compound; symmetry; case; functional; E_vac − EF [eV]
Sb; -; film, in (0001) orientation,, around 7 angstroms thick, outermost antimony swapped out for tin; PBEsol; 4.4
rhombohedral Sn4As3(10-11); R-3m; t_film = 7.0 Å; PBEsol; 4.4